Calculated properties

TlCl [Cmcm] by HSE06+D3 → enthalpy of formation -1.1 eV/atom; vs experimental value: TlCl (Pm-3m): formation enthalpy = -204.1 kJ/mol (298 K)
Ca4Ni5Si10 [Immm] by r2SCAN → enthalpy of formation -0.6 eV/atom